DFT results

* a free-standing (100) film of 6 cation layers cut from brookite (Pbca) TiO2, indexed on a 9.2 × 5.4 × 5.1 Å cell, with 1 × (O replaced by 2 Cl) on each face per 28 Å² cell: r²SCAN+rVV10 (remark: not checked against measurements; these methods wrongly put other TiO2 phases below rutile) energy relative to the bulk rutile (P42/mnm) phase and free HCl and H2O at 0 K 238.4 meV per cation, ΔE_bulk of the parent crystal vs. rutile (P42/mnm) -15.8 meV per cation